{"compound": "orthorhombic TiSSe", "space_group": "I212121, #24", "method": "PBEsol", "mean electron mass [m_e]": 1.32}
{"compound": "monoclinic Sr3Ga2As4", "space_group": "C2/c, #15", "system": "(100) plane strained biaxially by -0.8%", "method": "r2SCAN", "mean electron mass [m_e]": 0.33}
{"compound": "orthorhombic C14H9I", "space_group": "Pnma, #62", "system": "pressure: 6 GPa", "method": "LDA", "mean electron mass [m_e]": 0.71}
{"compound": "trigonal In6GaAlN8", "space_group": "P3m1, #156", "method": "r2SCAN", "mean electron mass [m_e]": 0.08}
{"compound": "BaAg2SiSe2Te2", "space_group": "Fmm2", "method": "WC", "remark": "doubtful: the gap is so narrow that the bands may be inverted", "mean electron mass [m_e]": 0.14}
{"compound": "triclinic MgPb3TeS2Se", "space_group": "P1, #1", "method": "HSE06", "mean electron mass [m_e]": 0.30}
{"compound": "orthorhombic Sc3InGaN5", "space_group": "Imm2, #44", "system": "(001) plane strained biaxially by -3%", "method": "r2SCAN", "mean electron mass [m_e]": 0.35}
{"compound": "rhombohedral KYbO2", "space_group": "R-3m, #166", "system": "constrained to the RbYbO2 lattice", "method": "HSE06", "mean electron mass [m_e]": 0.43}
{"compound": "rhombohedral Se (elemental selenium)", "space_group": "R-3, #148", "system": "pressure: 1.5 GPa", "method": "r2SCAN+rVV10", "mean electron mass [m_e]": 0.32}
{"compound": "tetragonal NaCu2VS4", "space_group": "P-42m, #111", "system": "uniaxial strain ∥ [110]: +2.4%, transverse dimensions constant", "method": "TM", "mean electron mass [m_e]": 2.93}
{"compound": "monoclinic Cu2InAlO4", "space_group": "P2/m, #10", "system": "pressure: 3 GPa", "method": "PBEsol", "mean electron mass [m_e]": 0.57}
{"compound": "orthorhombic Nb2O5 (diniobium pentoxide)", "space_group": "Pmma, #51", "system": "(001) plane strained biaxially by +2%", "expt.": "Nb2O5 (α): electron mass 4 m_e (oxygen-deficient, n-type, Seebeck effect)", "method": "r2SCAN+rVV10", "mean electron mass [m_e]": 0.55}
{"compound": "rhombohedral CH6BF4N3", "space_group": "R3m, #160", "method": "rVV10", "mean electron mass [m_e]": 0.81}
{"compound": "monoclinic Ba2Pd2TeSeO12", "space_group": "C2, #5", "method": "r2SCAN+rVV10", "mean electron mass [m_e]": 1.63}
{"compound": "monoclinic C12H16CdN2O8", "space_group": "C2/m, #12", "system": "pressure: 6 GPa", "method": "r2SCAN+D3(BJ)", "mean electron mass [m_e]": 1.49}
{"compound": "cubic Ba6SnO8", "space_group": "Fm-3m, #225", "method": "TASK", "mean electron mass [m_e]": 0.49}
{"compound": "trigonal Cs2La2TeSe3", "space_group": "P3m1, #156", "system": "(11-20) plane strained biaxially by +1%", "method": "HSE06", "remark": "doubtful", "mean electron mass [m_e]": 0.55}
{"compound": "monoclinic InSe (indium(II) selenide)", "space_group": "C2/m, #12", "system": "(100) plane strained biaxially by -0.5%", "expt.": "unstrained InSe (phase not stated): electron mass 0.143 m_e", "method": "optPBE-vdW", "remark": "doubtful", "mean electron mass [m_e]": 0.20}
{"compound": "orthorhombic AlWN3", "space_group": "Pmc21, #26", "method": "r2SCAN", "mean electron mass [m_e]": 0.79}
{"compound": "orthorhombic K2Cu2STe", "space_group": "Amm2, #38", "system": "constrained to the Rb2Cu2STe lattice", "method": "MGGAC", "mean electron mass [m_e]": 0.42}
{"compound": "rhombohedral ScNi2TaO6", "space_group": "R3, #146", "method": "HSE06", "mean electron mass [m_e]": 2.66}
{"compound": "cubic LiLuNiSn", "space_group": "F-43m, #216", "method": "LAK", "mean electron mass [m_e]": 0.62}
{"compound": "triclinic C22H24Te4", "space_group": "P-1, #2", "method": "rVV10", "remark": "doubtful", "mean electron mass [m_e]": 5.12}
{"compound": "orthorhombic Ba2BiTaO6", "space_group": "Amm2, #38", "method": "r2SCAN", "remark": "doubtful", "mean electron mass [m_e]": 7.45}
{"compound": "trigonal Cs2La2SSe3", "space_group": "P3m1, #156", "method": "PBEsol+D3(BJ)", "mean electron mass [m_e]": 0.54}
{"compound": "orthorhombic ZrSi3C4", "space_group": "Amm2, #38", "method": "MN15-L", "mean electron mass [m_e]": 0.43}
{"compound": "rhombohedral WMoO6", "space_group": "R3m, #160", "system": "(0001) biaxial strain, ε_∥ = -1.5%, ε_⊥ = 0", "method": "HSE06", "mean electron mass [m_e]": 0.74}
{"compound": "SbGaO2Se", "space_group": "P4mm", "method": "PBEsol+D3(BJ)", "mean electron mass [m_e]": 0.27}
{"compound": "tetragonal Mn4Si7", "space_group": "P-4c2, #116", "system": "-1.6% uniaxial deformation along [001]", "method": "HISS", "mean electron mass [m_e]": 1.36}
{"compound": "monoclinic HfGeN2O", "space_group": "Cc, #9", "system": "(001) plane strained biaxially by -1%", "method": "r2SCAN", "mean electron mass [m_e]": 0.60}
{"compound": "stannite-type Ag2ZnGeS4", "method": "BEEF-vdW", "mean electron mass [m_e]": 0.14}
{"compound": "triclinic C18H24N2O4", "space_group": "P-1, #2", "system": "pressure: 1 GPa", "method": "PBEsol+D3(BJ)", "remark": "doubtful", "mean electron mass [m_e]": 1.29}